Calculations on CdHg₂Te₃ (Imm2, No. 44) (ε_biax = -2.4% in the (001) plane) with DFT (LDA) yield a computed band gap of 0.00 eV.
Calculations on CdHgZn2S4 (P3m1) with DFT (LDA) yield a computed band gap of 0.63 eV.